Simulation summary

1. SbAs7 [Pm], +0.5% biaxial strain in the (100) plane: PBE+D3(BJ) strain energy per atom 0.276 meV/atom, average in-plane stress (σxx + σyy)/2 (tensile > 0) 0.393 GPa
2. MnFe7B4 [Cmm2], -1.2% biaxial strain in the (001) plane: MACE-MPA-0 (machine-learned potential) strain energy per atom 3.936 meV/atom, average in-plane stress (σxx + σyy)/2 (tensile > 0) -5.984 GPa
3. Ti3TaSi4 [Pmmm, orthorhombic], biaxially strained by +0.5% in the (100) plane: PET-OMat-S (machine-learned potential) strain energy per atom 0.425 meV/atom, average in-plane stress (σxx + σyy)/2 (tensile > 0) 0.881 GPa
4. SnSi7Ge8 [Pm, monoclinic], (100) plane strained biaxially by +2%, remaining dimensions unchanged: PET-OMat-S (machine-learned potential) strain energy per atom 8.775 meV/atom, average in-plane stress (σxx + σyy)/2 (tensile > 0) 2.959 GPa